r²SCAN+rVV10 gives the 121Sb nuclear gamma resonance (NGR) spectrum of YSb4Te7 (P-3m1) a mean isomer shift against InSb of -5.86 mm/s. r2SCAN predicts that the 121Sb Mössbauer spectrum of U2CuSb4 (P-4m2) has a mean isomer shift against InSb of 0.19 mm/s. r²SCAN+rVV10 predicts that the 121Sb nuclear gamma resonance (NGR) spectrum of CaSb (P-62m) has a mean isomer shift against InSb of 0.36 mm/s. r2SCAN gives the 121Sb Mössbauer spectrum of Sb2(SO4)3 (P21/c) a mean isomer shift against InSb of -9.05 mm/s. r²SCAN+rVV10 gives the 121Sb nuclear gamma resonance (NGR) spectrum of Ba2GeSb2 (P21/c) a mean isomer shift against InSb of 0.40 mm/s. r²SCAN+rVV10 predicts that the 121Sb Mössbauer spectrum of YScSb2 (P4/mmm) has a mean isomer shift against InSb of 1.34 mm/s. r2SCAN predicts that the 121Sb nuclear gamma resonance (NGR) spectrum of Co3PdSb12 (R-3) has a mean isomer shift against InSb of -0.93 mm/s. r²SCAN+rVV10 gives the 121Sb Mössbauer spectrum of LaZn3Sb3 (P63/mmc) a mean isomer shift against InSb of 1.28 mm/s.